DFT results

| Crystal | Space group | System | Theory | Remark | Result |
|---|---|---|---|---|---|
| a fault with a vector of about [0.44 -0.38 0.5], which began as the Ni-rich antiphase boundary on (2 1 0) with displacement vector 1/2[1 -1 1] in CsCl-type NiAl | - | - | RPBE | not checked against measurements; it slid to another displacement vector as it relaxed | E_APB with the Al chemical potential fixed at its elemental value 1.398 J/m² |
| gas-phase electron-impact dissociative ionization e + IrOBr₃ → IrOBr₂⁺ + Br + 2e | - | - | CCSD(T)//ωB97X-D3(BJ) | not checked against measurements; some of this molecule's thresholds have a large triples correction | thermochemical threshold at 0 K 10.97 eV |
| tetragonal (P42/nmc) ZrO2 with Ga on 6.25% of the cation sites and compensating vacancies on 1.56% of the O sites | - | clamped to the polar phase's (111) plane at +1% biaxial strain, in its own lowest orientation, one quasi-random Zr30Ga2O63 cell | LDA | not checked against measurements | shortest axis of the pseudocubic unit cell 5.038 Å; median of the three pseudocubic lattice parameters 5.048 Å; longest pseudocubic lattice constant 5.143 Å |
| aqueous half-reaction [Ce(OH)(H2O)7]³⁺ + H⁺ + e⁻ ⇌ [Ce(H2O)8]³⁺ | - | - | ωB97M-V/C-PCM//B3LYP-D4 with no outer waters | the same calculation in ωB97M-V/SMD missed its lab check | standard potential E° vs. SHE 2.28 V |
| gas-phase reaction TeCl(OMe) → TeCl + OMe | - | - | PBE0-D3(BJ) | not checked against measurements; spin-orbit coupling is treated only roughly | DH_298 (bond dissociation enthalpy) 203.5 kJ/mol; reaction entropy ΔSr (298 K, 1 bar) 143 J/(mol K) |
| In₄Li₅ | #164 | cell and coordinates from the r²SCAN meta-GGA | r2SCAN + Boltzmann transport with a constant mean free path | this method missed its lab check | low-field Hall coefficient R0 for H ∥ a at T = 295 K 5.54 ×10⁻¹⁰ m³/C; RH (ordinary, B → 0, B ∥ c, T = 295 K, negative if electron-like) 11.7 ×10⁻¹⁰ m³/C; 295 K ordinary Hall coeff. (low field, avg. over directions, − for electrons, + for holes) 7.59 ×10⁻¹⁰ m³/C |
| MnP-type NiSi(010) / hcp Ti(0001) junction | - | bottom-up sequence, lattice matching 1:4 (surface cells), largest strain 2.7%, in-plane rotation of close-packed rows 13° per successive crystal | PBEsol + Landauer transport | the same calculation in r2SCAN missed its lab check on sharp joins of pure metals; an idealized interface; a lower structure may exist | AR 5.09 fΩ m²; mean electron reflection coefficient for incidence from the bottom NiSi layer 74.6 %; mean electron reflection probability for incidence from the upper Ti 79.4 %; Landauer conductance per unit cross-sectional area 0.1513 ×10¹⁵ S/m² |
| gaseous TaMe3 | - | - | r2SCAN-D4//PBE0-D3(BJ) | a ground state's spin is unsure | E(triplet) − E(singlet) 5.2 kJ/mol |
| initially bare wurtzite ZnO(10-10), after adsorbing 4.5 HF per nm² | - | 1.34 nm² cell | HSE06//r2SCAN+rVV10 | a rebuilt layer, which a real surface needn't reach | highest occupied state of the slab relative to the vacuum level -7.64 eV; conduction band minimum of the slab relative to vacuum -5.03 eV |
| tantalum–gold neutral-atom pair in isolation | - | spin-polarized (unrestricted), lowest state found | scalar-relativistic r2SCAN | - | twice the total spin projection (2S_z) at 0.45 Å 2; twice the total spin projection (2S_z) at 0.5 Å 2; twice the total spin projection (2S_z) at 0.6 Å 2; twice the total spin projection (2S_z) at 0.7 Å 2; twice the total spin projection (2S_z) at 0.8 Å 4; twice the total spin projection (2S_z) at 0.9 Å 4 |
| Σ83 (735)[11-2] symmetric tilt grain boundary in fluorite NiSi2 | - | - | RPBE | not checked against measurements | ideal work of separation 1.32 J/m² |
| phosphosilicate glass with one P to eight Si (modelled as Si32P4O74) | - | over 5 cells of 110 atoms | r2SCAN on r2SCAN+rVV10 geometries | the glass is a bond-switching model | calculated median HOMO–LUMO gap at the Γ point, tail states included 5.90 eV |
| 4H-silicon carbide | - | Tiᵢ, 4H polytype, charge 0, spin 1, about Cs symmetry, nucleus: Si with 4 C at 1.87 to 1.98 Å and 1 Ti at 2.40 Å, 2.4 Å from the atom with the most spin | DD-PBE0 on HSE06 geometries | the ground state is unsure; the isotropic part lacks core polarization | isotropic ²⁹Si hyperfine parameter A_iso 13.3 MHz; axial component b of the ²⁹Si hyperfine tensor (A∥ = a + 2b) -0.97 MHz |
| the gas-phase dissociation NbF5(AsH3)⁺ (in loosely held pieces) → NbF4(AsH3) + F⁺ | - | - | ωB97M-V//ωB97X-D3(BJ) | not checked against measurements | reaction energy for dissociation at 0 K 13.13 eV |
| cyclo-CCCHCHCH adsorption structure on NiSi(111) with Ni/Si surface termination | - | - | RPBE//rev-vdW-DF2 | the same calculation in rev-vdW-DF2 missed its lab check | reaction energy of formation from gaseous CH₄ and gaseous H₂ 6.59 eV |
| AlN:B (4.17 cat%), layered hexagonal structure with the layers fixed flat | - | in-plane lattice fixed to that of wurtzite (0001) at +3% biaxial strain, one Al₄₆B₂N₄₈ special quasirandom structure | r2SCAN+rVV10 | - | unit-cell volume per cation site 18.80 Å3; c/a 1.357; mean in-plane stress (tensile positive) -11.4 GPa |
| clean Cu(111) | - | reaction OctPO3H2 → C8H18O3P* + H* (by O-H scission; OctPO3H2 = octylphosphonic acid), 1.48 nm² surface unit cell | r2SCAN+rVV10 | crowded by its periodic images | dTS(O–H) of the bond cleaved in the reaction 1.39 Å; lower bound for the imaginary normal-mode frequency of the first-order saddle point 1187 cm-1; ΔE_ZPE of the transition state with respect to the isolated reactants -0.25 eV |
| reaction CH₃CCH* → CH₂CCH* + H* on Ru/Si-terminated CsCl-type RuSi(110) | - | - | optB88-vdW//rev-vdW-DF2 | not checked against measurements | reaction energy at infinite separation of the adsorbed species 0.44 eV |
| Ni | Fm-3m | in shear on (110) along [1-10], other stresses relaxed | r²SCAN | - | Cauchy shear stress τ under 19% shear deformation 9.03 GPa; Cauchy shear stress τ under 21% shear deformation 8.82 GPa; Cauchy shear stress τ under 24.5% shear deformation 6.58 GPa |
| acetylacetone (enol) adsorbed on amorphous HfO2 with 6.7 F per nm² | - | coverage 0.84 per nm², intact | RPA+rSE@PBEsol//r2SCAN+rVV10 | not checked against measurements; one small patch, and a learned potential made the glass; the surface is metastable, as it has a lower form | adsorption energy (negative if bound) -1.70 eV |
| amorphous HfO₂ capacitor with TiN(001) electrodes | - | O atom (bonded to 1 Al at 1.86 Å and 2 Hf at 2.02 to 2.14 Å; bonded to the added Al; 2.1 Å into the amorphous HfO2 from the electrode's outer plane) at Al on Ti's site (0.3 Å outside the electrode's outer plane) in a stack | PBEsol ΔSCF on r2SCAN geometries | atoms' shifts narrowly missed their lab check; one small model of the interface; the stack has a lower, rebuilt form; the shift's zero is unsure by a few tenths of an eV | O 1s XPS chemical shift from the mean binding energy 3–5.5 Å from the metal electrode in defect-free amorphous HfO₂ -0.25 eV; initial-state part of the O 1s XPS chemical shift, measured from the mean line position 3–5.5 Å away from the metal in amorphous HfO₂ with the defect absent -0.42 eV; core-hole screening contribution to the O 1s binding energy shift, referenced to the average over sites 3–5.5 Å from the metal in defect-free a-HfO₂ 0.17 eV |
| electron-attachment-induced PH₃ loss from gas-phase SiH₂(PH₃) giving SiH₂⁻ | - | - | PBE0-D3(BJ)//ωB97X-D3(BJ) | not checked against measurements | thermochemical threshold at 0 K -0.02 eV |
| antipolar orthorhombic Pbca ZrO₂ with cation fractions of 6.25% gadolinium and 6.25% tantalum | - | zero pressure, one Zr₂₈Gd₂Ta₂O₆₄ SQS | r2SCAN+rVV10 | not checked against measurements | total energy difference with respect to the polar Pca2_1 polymorph -14.5 meV per formula unit |
| reaction TaH3Cp2* + H* → TaH3(Cp)* + CpH* on Si-terminated TaSi2(10-12) | - | - | harmonic transition-state theory on RPBE//rev-vdW-DF2 | a lower path, on which other bonds change too, may exist; only an estimate, as no saddle converged; further bonds break past the saddle | log₁₀(k1/s⁻¹), forward step, per site with θ = 1 for each adsorbed reactant, T = 200 °C -7.7; log₁₀(k1/s⁻¹), forward step, per site with θ = 1 for each adsorbed reactant, T = 300 °C -4.1; log₁₀(k1/s⁻¹), forward step, per site with θ = 1 for each adsorbed reactant, T = 400 °C -1.5 |